At the rev-vdW-DF2 level, K3Ag3Sb2 in R-3m shows a calculated energy band gap of 1.17 eV.
At the optB88-vdW level, LaBiAl₂O₆ in Imm2 shows a calculated energy band gap of 2.62 eV.
At the N12-SX level, LT-TiPtGe shows a calculated energy band gap of 1.74 eV.
At the r2SCAN meta-GGA level, KAlO₂ in Pna2₁ (fixed AgAlO₂ cell) shows a calculated energy band gap of 5.34 eV.
According to r2SCAN meta-GGA, RbKMgCl₄ in I4mm has a calculated energy band gap of 5.66 eV.
According to HSE06 hybrid DFT, Mg5Se2Te3 in I-4m2 (+1.6% uniaxial strain along [001], other dimensions held) has a calculated energy band gap of 2.95 eV.
At the HSE06 hybrid DFT level, InGa₄N₂As₃ in R3m (at 6 GPa) shows a calculated energy band gap of 0.00 eV.
At the HSE06 hybrid DFT level, ordered Ga₀.₅Al₀.₅BN₂ in Amm2 shows a calculated energy band gap of 4.43 eV.
According to LAK, Be₂Nb in P6/mmm has a calculated energy band gap of 0.00 eV. Measurements on Be2Nb (cubic, Fd-3m) find a band gap of 0 eV (a metal, no gap).
According to HSE06 hybrid DFT, Sn2Cd2SSe3 in R3m (on the lattice of Sn2Ge2SSe3) has a calculated energy band gap of 0.37 eV.
According to HISS, MnRu₂Sn in Fm3̄m (remark: not the ground state) has a calculated energy band gap of 0.00 eV.
At the DFT-LDA level, HfCuGe in P6₃/mmc shows a calculated energy band gap of 0.00 eV.